DFT results

Task: estimate the r2SCAN with the gap of HSE06, with independent particles result for Sr3Ca2Ge2N6 (space group C2/m).
Answer: film's extinction coefficient k at 193 nm 1.23 and film's refractive index n at 193 nm 2.28